Crystal, Space group, Theory, Magnetization M [μ_B/atom]
orthorhombic Ti2O3, Immm, r2SCAN, 0.00